DFT results

With r2SCAN meta-GGA, we obtain for LaN [P63/mmc] (on the lattice of YN) a density of states N(E) averaged over approximately EF ± 0.2 eV of 0.199 states/eV per atom and a mean carrier speed at the Fermi energy of 3.596 10⁵ m/s. Calculations on Cu2CdGeTe4 [I-42m] (at 2 GPa) with r2SCAN meta-GGA yield a ΔV/V of -3.510 %. With GGA-PBEsol, we obtain for rhombohedral Au2LaRbBr6 [R3] (lattice parameters set to RbLaIn2Br6 values) (remark: without LO-TO splitting) a highest phonon wavenumber at q = 0 (without LO–TO splitting) of 174 1/cm. With r2SCAN meta-GGA, we obtain for Si2GeSn [Cm] a softest optical mode frequency at q = 0 (negative if unstable) of 33.53 1/cm.